{"formula": "AuGdOS", "sg": "#67", "xc": "PBEsol", "total magnetic moment per atom [μB/atom]": 1.75}
{"formula": "ordered Sn0.45Ge0.15Si0.4", "sg": "#5", "xc": "r²SCAN", "lattice constant a [angstrom]": 5.981, "length of lattice vector b [angstrom]": 29.96, "unit-cell parameter c [angstrom]": 5.981, "crystallographic density Dx [g/cm3]": 4.683, "average nearest-neighbor distance [angstrom]": 2.548, "conventional unit-cell parameter β [°]": 90.22}